Calculated properties

With r²SCAN, we obtain for Mg5ZnSSe2Te3 (Pm) an energy of formation of -1.2 eV per atom.